DFT results

When BaAu2O4 (space group #88) is calculated with r²SCAN, the field gradient Vzz (Ba) is 4.16 ×10²¹ V/m², the field gradient's asymmetry (Ba) is 0.00, the quadrupole coupling size (Ba) is 23.8 MHz, the highest NQR line (Ba) is 11.9 MHz, the field gradient Vzz (O) is -14.5 ×10²¹ V/m² and the field gradient's asymmetry (O) is 0.79.
When LiAgO2 (space group #131) is calculated with r²SCAN, the field gradient Vzz (Li) is -0.078 ×10²¹ V/m², the field gradient's asymmetry (Li) is 0.00, the quadrupole coupling size (Li) is 0.075 MHz, the highest NQR line (Li) is 0.038 MHz, the field gradient Vzz (Ag) is 7.38 ×10²¹ V/m² and the field gradient's asymmetry (Ag) is 0.13.